First-principles data

Fe₅Li in P4/mmm, #123 by PBEsol (remark: doubtful) → bulk modulus 124 GPa